formula  symmetry  case  method  work function φ [eV]
GaAu  Pnma, orthorhombic  (100) surface plane, 6.2 Å film  DFT (PBE)  4.34